GGA-PBE run on Al6P2NAs3 in P31m finished: aggregate shear-wave velocity V_S = 3.791 km s⁻¹, elastic Debye temperature θ_D = 463.7 K
r²SCAN run on FeIr3Ni2Si3 in P3m1 finished: DOS within ~0.2 eV of E_F = 0.480 states/eV per atom, spin polarisation near the Fermi level = -14.09 %, max. atomic spin moment m_s = 2.461 Bohr magnetons
MACE-MPA-0 (machine-learned potential) run on ordered CdS0.5Se0.25Te0.25 in P3m1, strained +2.4% in shear between [0001] and [1-100] finished: energy difference ΔE with respect to the unstrained lattice = 0.639 meV atom⁻¹, shearing stress = 0.285 GPa
LDA run on PbSiC2 in P-3m1, in the unit cell of GeSiC2 finished: DOS within ~0.2 eV of E_F = 0.397 states/eV per atom
GGA-PBEsol run on Hf4NbN5 in I4/mmm, (001) plane strained biaxially by +1.5% finished: cell volume per atom = 11.5 A^3/atom
rSCAN run on HfTiO4 in Pmmm, -1.5% uniaxial strain along [010] finished: cell volume per atom = 11.3 A^3/atom
LDA run on Pt2NiAg2Cu7 in Pmm2, (001) plane strained biaxially by -1% finished: DOS within ~0.4 eV of E_F = 0.459 states/eV per atom, energy difference ΔE with respect to the unstrained lattice = 1.490 meV atom⁻¹, average in-plane stress (tensile positive) = -1.824 GPa
GGA-PBE run on K3RbSeTe4 in Ima2 (remark: doubtful) finished: directionally averaged hole effective mass (harmonic mean) = 3.010 m_0
GGA-PBEsol run on In2CO in P3m1 finished: lattice parameter along the a axis = 3.658 Å, c = 5.611 Å, ρ = 6.579 g/cm³, average nearest-neighbor distance = 2.181 Å
r2SCANh run on ordered MnSe0.75Te0.25 in Pmm2, -1.2% axial strain in the [100] direction finished: magnetization M = 0.00 μ_B/atom
GGA-PBE run on ErTbTi2Fe22 in Cm finished: ΔH_f = -0.08 eV atom⁻¹
GW (G₀W₀@PBE) run on cubic BaTiO3 in Pm-3m finished: calculated E_g = 3.03 eV [experiment: band gap = 3.41 eV (thermal gap from high-temperature equilibrium conductivity (above 600 C), conductivity minimum vs PO2)]